HfO2 (P4_2/nmc) was studied in PET-OMat-S+D3(BJ) (machine-learned potential), where its lowest zone-centre optic mode frequency (negative when imaginary) equals 78.19 cm-1.

Within MACE-MPA-0 (machine-learned potential), MoNbN2 (P3m1) is found to have a lowest zone-centre optic mode frequency (negative when imaginary) of 89.56 cm-1.

Within PET-MAD-S 1.6 (machine-learned potential), VTiHf3N5 (Imm2) is found to have a lowest zone-centre optic mode frequency (negative when imaginary) of -38.47 cm-1.

Within PET-MAD-S 1.6 (machine-learned potential), WTi (Cmmm) (+2.4% shear strain between [010] and [100]) is found to have a lowest zone-centre optic mode frequency (negative when imaginary) of 142.6 cm-1.